Calculated properties

La,Sc-codoped polar orthorhombic (Pca2_1) ZrO2 with La on 6.25% and Sc on 6.25% of the cation sites and compensating vacancies on 3.12% of the O sites, cell and ions relaxed to zero stress, single Zr28La2Sc2O62 SQS cell; GGA-PBEsol (remark: not checked against measurements; a more distorted form of the stress-free polar phase is lower); bulk modulus (Voigt–Reuss–Hill average) 194 GPa; VRH shear modulus 85 GPa
polar orthorhombic (Pca21) HfO2 with Mg on 3.12% of the cation sites and Mo on 3.12% of the cation sites, stress-free, one quasi-random Hf30MgMoO64 cell; r²SCAN (remark: not checked against measurements); bulk modulus (Voigt–Reuss–Hill average) 199 GPa; VRH shear modulus 110 GPa